1. intermetallic Ti2Co, (001) slab, about 10 Å thick ({100} on the underlying cubic axes), with Nb for the outermost Ti: WC magnetic moment per atom 0.00 μB/atom
2. GeK2MgS4 (space group C2): SevenNet-l3i5 (machine-learned potential) ΔH_f -1.05 eV atom⁻¹
3. WTi3C4 (space group I4/mmm): DFT (r2SCAN) DOS near E_F (about ±0.2 eV) 0.278 states/eV per atom
4. intermetallic Ta8Au (110) surface (space group I4/mmm), 20.4 Å film: r²SCAN+SOC DOS near E_F (about ±0.2 eV) 0.904 states/eV per atom
5. cesium potassium iridium oxide (Cs2KIrO6) (space group Fm-3m), O-site S, 1 in 24: DFT (r2SCAN) mean separation between the doped site and its nearest neighbour (NN) 2.472 Å, relative variation of the volume per atom 4.609 %
6. body-centered cubic V (001) surface, 8.9 Å film: DFT (LDA) computed E_gap 0.00 eV [experimental value: bulk V (Im-3m): band gap 0 eV (a metal, no gap)]
7. intermetallic Ru4FeGa5 (110) surface (space group P4/mmm), 4.2 Å film: HSEsol (remark: doubtful: it includes the strain energy of another functional's geometry) surface energy σ 1.94 J/m^2
8. Cd7ZnS7Te (space group R3m), neutral Cd vacancy (site 6 of 7), 48-atom cell, from the pure elements: r²SCAN+SOC (remark: doubtful: it includes the strain energy of another functional's geometry) energy of formation 4.05 eV
9. zirconium tantalum tungsten carbide (ZrTa2WC4) (space group R3m): DFT (r2SCAN) average volume per atom 11.3 Å³/atom
10. intermetallic Nb2MoRu (space group P4/mmm), neutral Nb vacancy, 32-atom cell, from the pure elements: PET-OMAD-S (machine-learned potential) energy of formation 3.25 eV
11. ordered Rb0.5Na2.5As (space group Immm), neutral Na vacancy (2-fold site), 32-atom cell: DFT (PBEsol) (remark: doubtful: the moment doesn't fit the electron count, so bands are partly filled on this k-mesh) total magnetic moment per cell 0.859 μ_B, largest local spin magnetic moment μ_spin 0.090 μ_B
12. monoclinic BaBiO3 (space group C2/m), Bi-site As (site 1 of 2), 25% As: hybrid DFT (HSE06) computed largest E_g near the Fermi energy 1.625 eV, computed highest occupied to lowest unoccupied eigenvalue gap 1.625 eV
13. zirconium nickel germanide (ZrNi3Ge2) (space group P63/mmc), Zr-site Ti, 1 in 6: DFT (r2SCAN) cell length a 3.955 Å, lattice parameter c 12.07 Å, ⟨d_NN⟩ (dopant site, 14-fold coordination) 2.892 Å, relative variation of the volume per atom -0.978 %
14. calcium yttrium lead oxide (Ca4Y7PbO16) (space group C2), middle pair: hybrid DFT (HSE06) computed largest E_g near the Fermi energy 2.435 eV, computed highest occupied to lowest unoccupied eigenvalue gap 2.435 eV, E(pair) − E(isolated defects) -0.743 eV
15. zirconium indium nitride (Zr3InN) (space group Cmcm): DFT (r2SCAN) cell length a 3.381 Å, lattice parameter b 11.93 Å, lattice parameter c 9.201 Å
16. CSi2 (110) surface (space group I41/amd), 4.6 Å film: DFT (LDA) DOS near E_F (about ±0.2 eV) 0.197 states/eV per atom